Computed values

HISS predicts that Ca4Co3NiO4 [Fmmm, No. 69] has a net magnetic moment μ of 0.25 μB/atom.
DFT-HSE06 gives MnFe3Ni (11-20) [R3m, No. 160] (thickness t = 4.8 Å) a net magnetic moment μ of 2.80 μB/atom.
r2SCAN+rVV10 gives Ni3Cu (110) [P4/mmm, No. 123] (thickness t = 8.7 Å) a net magnetic moment μ of 0.53 μB/atom.
DFT-PBEsol predicts that the (010) surface of CoTiRhSe4 [Cm] (3.5 Å film) has a net magnetic moment μ of 0.00 μB/atom.
DFT-HSE06 gives VNbO4 [P2/c, No. 13] a net magnetic moment μ of 0.33 μB/atom.
BLYP predicts that K3CrH6 (110) [Fm-3m, No. 225] (thickness t = 11.9 Å) has a net magnetic moment μ of 0.30 μB/atom.
DFT-PBEsol predicts that Nb3HfV2GeSi2 [Amm2] has a net magnetic moment μ of 0.13 μB/atom.
DFT-HSE06 gives Fe2PtNi (10-10) [R-3m, No. 166] (thickness t = 6.0 Å) a net magnetic moment μ of 1.91 μB/atom.
DFT-PBEsol predicts that Y6CoBr10 [P-1, No. 2] has a net magnetic moment μ of 0.05 μB/atom.
DFT-r2SCAN gives Cr2Pt6B (111) [Fm-3m, No. 225] (thickness t = 9.2 Å) a net magnetic moment μ of 0.79 μB/atom.
DFT-PBEsol predicts that RbNiBr3 (11-20) [P6_3/mmc, No. 194] (thickness t = 14.5 Å) (remark: not the ground state) has a net magnetic moment μ of 0.40 μB/atom.
DFT-PBEsol predicts that MnTe2 (001) [Pa-3, No. 205] (thickness t = 6.3 Å) has a net magnetic moment μ of 1.02 μB/atom.
DFT-r2SCAN predicts that CoFe (110) [Pm-3m, No. 221] (thickness t = 7.9 Å) has a net magnetic moment μ of 2.37 μB/atom.
DFT-HSE06 predicts that Co2P2O7 [P2_1/c, No. 14] (remark: not the ground state) has a net magnetic moment μ of 0.55 μB/atom.
DFT-r2SCAN predicts that PtNi3 [R-3m, No. 166] has a net magnetic moment μ of 0.72 μB/atom. Experimentally, Ni0.75Pt0.25 (alloy) has a saturation moment per atom of 0.44 μB.
DFT-HSE06 gives YbMn2Ge2 (100) [I4/mmm, No. 139] (thickness t = 5.8 Å) a net magnetic moment μ of 1.39 μB/atom.
optB88-vdW predicts that a sheet of Hf2Zr2VSe10 [C2/m] (1 layer) has a net magnetic moment μ of 0.08 μB/atom.
DFT-r2SCAN predicts that a film with its surfaces parallel to the (110) planes of MoMn2Al (~8 Å thick, outermost Al replaced by In) (remark: doubtful) has a net magnetic moment μ of 1.10 μB/atom.
GAM predicts that Zr2Ir2FeNiAl2 [P-4m2, No. 115] has a net magnetic moment μ of 0.22 μB/atom.
TM predicts that CoInAgCu2 [Cmcm] has a net magnetic moment μ of 0.34 μB/atom.
DFT-r2SCAN predicts that a sheet of MoTlOI4 [C2] (3 layers) (remark: not the ground state) has a net magnetic moment μ of 0.14 μB/atom.
LDA+SOC predicts that CrCo3 (0001) [P6_3/mmc, No. 194] (thickness t = 3.9 Å) (remark: doubtful) has a net magnetic moment μ of 0.46 μB/atom.
DFT-PBEsol predicts that RhCo5Ni (11-20) [R3m, No. 160] (thickness t = 6.3 Å) has a net magnetic moment μ of 1.44 μB/atom.
DFT-PBEsol predicts that Sc4Ru3Fe [I4/mmm] has a net magnetic moment μ of 0.19 μB/atom.
DFT (LDA) predicts that a film with its surfaces parallel to the (111) planes of Cs2MnBr6 (slab thickness of about 12 Å, indexed in the ordered cell, Cs atoms nearest the surface replaced with Tl) has a net magnetic moment μ of 0.33 μB/atom.
DFT-HSE06 gives MnCoGe (001) [Pnma, No. 62] (thickness t = 7.0 Å) a net magnetic moment μ of 1.74 μB/atom.
r2SCAN-L predicts that ZrFePd4 [F-43m, No. 216] has a net magnetic moment μ of 0.52 μB/atom.
DFT-HSE06 gives EuI2 [Pnma, No. 62] a net magnetic moment μ of 2.33 μB/atom.
rSCAN gives Heusler Co2MnGa [Fm-3m, No. 225] a net magnetic moment μ of 1.09 μB/atom. Experiment gives it a saturation moment per atom of 1.02 μB.
DFT-HSE06 gives Rh2Ni3 (10-11) [R-3m, No. 166] (thickness t = 8.9 Å) a net magnetic moment μ of 0.86 μB/atom.
OFR2 predicts that Fe5W3B8 [C2, No. 5] has a net magnetic moment μ of 0.57 μB/atom.
DFT-r2SCAN predicts that Rh2Ni [Pmmn] has a net magnetic moment μ of 0.52 μB/atom.